Task: estimate the r2SCAN result for α-silver antimony sulfide (C2/c, #15).
Answer: 1D u_rms(Ag) at 0 K 0.057 angstrom, 1D u_rms(Sb) at 0 K 0.044 angstrom and 1D u_rms(S) at 0 K 0.057 angstrom

Task: estimate the r²SCAN + spin-orbit coupling result for hexagonal Ga2Yb (P63/mmc, #194) (remark: The undoped crystal's own electrons and holes change the coefficient by 10 μV/K or more up to 10²¹ per cm³ at 300 K, up to 10²¹ at 600 K and up to 10²¹ at 900 K, and the second set's often at heavier doping and lower temperature too. Those values, of which some even have their sign reversed, hang on the overlap, and on giving electrons and holes the same relaxation time. r2SCAN can close a real gap).
Answer: n_i at 300 K 1.3e+21 per cm³, n_i at 600 K 2.1e+21 per cm³ and n_i at 900 K 2.9e+21 per cm³